Calculated properties

Within r2SCAN, ZrSiTe (P4/nmm) is found to have an E_f of -0.90 eV/atom.
Within r2SCAN, chalcopyrite ZnSiAs2 is found to have an E_f of -0.28 eV/atom. Experimentally, it has a formation enthalpy of -92.9 kJ/mol.